Simulation summary

monoclinic Sr2IrTaO6 (space group C2/m, #12) / r²SCAN / formation energy -2.68 eV/atom
BiAs (space group R3m) / r²SCAN / formation energy -0.03 eV/atom
monoclinic BaBi2O4 (space group C2/m, #12) / r²SCAN+rVV10 / formation energy -1.88 eV/atom
orthorhombic In2SnO5 (space group Pnnm, #58) / r²SCAN / formation energy -1.70 eV/atom